Simulation summary

MACE-MPA-0+D3(BJ) (machine-learned potential) gives Yb₂SO (P4/mmm) (under biaxial strain of +1% in the (001) plane) a strain-induced change in total energy of 2.955 meV per atom and an average in-plane normal stress (+ tensile, − compressive) of 2.643 GPa. MACE-MPA-0 (machine-learned potential) gives SnSi₂O₆ (C222) (under biaxial strain of +1.5% in the (100) plane) a strain-induced change in total energy of 2.895 meV per atom and an average in-plane normal stress (+ tensile, − compressive) of 1.862 GPa. SevenNet-0 (machine-learned potential) predicts that Cu₃In₂GaSe₆ (copper indium gallium selenide) (P-4m2) (under biaxial strain of -1% in the (001) plane) has a strain-induced change in total energy of 0.836 meV per atom and an average in-plane normal stress (+ tensile, − compressive) of -0.547 GPa. PBEsol gives a sheet of Mo2S3Se (+1.5% uniaxial strain along a shortest lattice vector, other dimensions held) a strain-induced change in total energy of 2.394 meV per atom and an in-plane uniaxial stress (+ tensile, − compressive) of 1.908 N/m. MACE-MPA-0 (machine-learned potential) gives In4PBi3 (Amm2) (+1% uniaxial strain along [010], other dimensions held) a strain-induced change in total energy of 0.482 meV per atom and an applied uniaxial stress (σ > 0 for tension) of 0.529 GPa. SevenNet-0 (machine-learned potential) gives AgBi₂S₃Br (P2₁/m) (+1.2% [100] uniaxial strain) a strain-induced change in total energy of 0.115 meV per atom and an applied uniaxial stress (σ > 0 for tension) of 0.117 GPa. MACE-MPA-0 (machine-learned potential) gives Hf₂Zr₂C₃N (R3m) (-0.75% [0001] uniaxial strain) a strain-induced change in total energy of 0.995 meV per atom and an applied uniaxial stress (σ > 0 for tension) of -3.355 GPa. PBEsol predicts that Hf3Zr3N4O6 (Cm) (+2.25% shear strain between [001] and [100]) has a strain-induced change in total energy of 1.882 meV per atom and a shear stress of 1.929 GPa. PET-MAD-S 1.6 (machine-learned potential) gives ordered NiSi₀.₇₅Ge₀.₂₅ (Pm) (+3% [100] uniaxial strain) a strain-induced change in total energy of 3.861 meV per atom and an applied uniaxial stress (σ > 0 for tension) of 3.277 GPa. r2SCAN gives yuanjiangite (AuSn) (under biaxial strain of +3% in the (10-10) plane) (remark: doubtful) a strain-induced change in total energy of 9.306 meV per atom. PBE predicts that ordered AlTa₀.₅Nb₀.₅O₄ (Cm) (under biaxial strain of -2.4% in the (010) plane) has a strain-induced change in total energy of 16.81 meV per atom and an average in-plane normal stress (+ tensile, − compressive) of -9.470 GPa. bond-order (force field) gives ordered Cd₀.₅Zn₀.₅Te (R3m) (shear strain of +2.4% between the [1-100] and [0001] directions) a strain-induced change in total energy of 1.149 meV per atom and a shear stress of 0.497 GPa. PBE gives ordered Si₀.₇₅Sn₀.₂₅ (P-4m2) (under biaxial strain of +0.8% in the (001) plane) a strain-induced change in total energy of 1.124 meV per atom and an average in-plane normal stress (+ tensile, − compressive) of 0.990 GPa. PET-OMAD-S (machine-learned potential) predicts that a sheet of Zn₂PBr (uniaxial strain εxx = +1.5%, x ∥ shortest lattice vector) has a strain-induced change in total energy of 1.043 meV per atom and an in-plane uniaxial stress (+ tensile, − compressive) of 0.725 N/m. GFN1-xTB (tight binding) predicts that CoPtNi2Si4 (P21/m) (-0.8% biaxial strain in the (001) plane) (remark: doubtful: it relaxed to a cell whose proportions differ from the given one's by over 8%) has a strain-induced change in total energy of 0.970 meV per atom and an average in-plane normal stress (+ tensile, − compressive) of -1.339 GPa. PET-MAD-S 1.6 (machine-learned potential) predicts that cubic perovskite BaTiO₃ (+1.5% (001) biaxial strain, out-of-plane dimension fixed) has a strain-induced change in total energy of 6.910 meV per atom and an average in-plane normal stress (+ tensile, − compressive) of 5.591 GPa. non-SCC DFTB (tight binding) gives α-cristobalite SiO2 (P41212) (+1.2% biaxial strain in the (001) plane) a strain-induced change in total energy of 0.839 meV per atom and an average in-plane normal stress (+ tensile, − compressive) of 0.843 GPa. PET-MAD-S 1.6+D3(BJ) (machine-learned potential) gives Mo2S2SeTe (P3m1) (+2% uniaxial strain along [11-20], other dimensions held) a strain-induced change in total energy of 4.501 meV per atom and an applied uniaxial stress (σ > 0 for tension) of 3.488 GPa. PET-OMAD-S (machine-learned potential) gives SiGe (Pm) (+2% biaxial strain in the (001) plane, other dimensions held) a strain-induced change in total energy of 9.596 meV per atom and an average in-plane normal stress (+ tensile, − compressive) of 3.477 GPa. PET-OMAD-S (machine-learned potential) predicts that ordered GaAs₀.₄Sb₀.₆ (R3m) (-1.5% [0001] uniaxial strain) has a strain-induced change in total energy of 1.701 meV per atom and an applied uniaxial stress (σ > 0 for tension) of -1.406 GPa. PET-OMAD-S (machine-learned potential) gives Mg₂ZnO₃ (magnesium zinc oxide) (P-6m2) (under biaxial strain of +0.5% in the (0001) plane) a strain-induced change in total energy of 0.393 meV per atom and an average in-plane normal stress (+ tensile, − compressive) of 1.145 GPa. SevenNet-0 (machine-learned potential) predicts that Zr₃O (zirconium oxide) (R32) (-2% [11-20] uniaxial strain) has a strain-induced change in total energy of 1.499 meV per atom and an applied uniaxial stress (σ > 0 for tension) of -1.378 GPa. MEAM (force field) predicts that intermetallic MnCo (Pm-3m) (under biaxial strain of -3% in the (111) plane) has a strain-induced change in total energy of 21.86 meV per atom and an average in-plane normal stress (+ tensile, − compressive) of -10.49 GPa. PET-OMat-S (machine-learned potential) gives Sb₂FeGaO₆ (R3) (under biaxial strain of -2% in the (0001) plane) a strain-induced change in total energy of 8.157 meV per atom and an average in-plane normal stress (+ tensile, − compressive) of -5.123 GPa.